Calculated properties

- PtIn3 [Immm]: r²SCAN volume 24 Å3/atom